* Sc2VPO8 (No. 119): PET-MAD-S 1.6 (machine-learned potential) volume 11.1 Å³ per atom
* ordered AlAs0.5Sb0.5 (No. 129): DFT (PBEsol) lowest optical phonon at the zone centre (negative if imaginary) 48.77 cm⁻¹
* Cu3Si (Cmmm): BEEF-vdW density of states within about 0.2 eV of the Fermi level 0.274 states/eV per atom, mean Fermi velocity 9.307 10⁵ m/s
* RbO2Cl (No. 63), biaxial ε∥ = -0.5%, (001) plane: DFT-LDA energy relative to the unstrained cell 0.153 meV/atom, mean in-plane stress, positive in tension -0.272 GPa
* In7P2As2Sb3 (No. 119): SCAN calculated band gap 0.00 eV
* LaN2 (No. 15): BLYP volume 15.6 Å³ per atom
* Ir4BiSb3P4 (No. 1): PET-OMat-S (machine-learned potential) volume 19.3 Å³ per atom
* Ti3Ru2In3 (P-62m): DFT (PBEsol) density of states within about 0.2 eV of the Fermi level 0.756 states/eV per atom, shear modulus (Hill average) 62.72 GPa, Young's modulus (Hill average) 164.0 GPa, elastic constant C11 238.0 GPa, elastic constant C12 109.7 GPa, elastic constant C13 86.15 GPa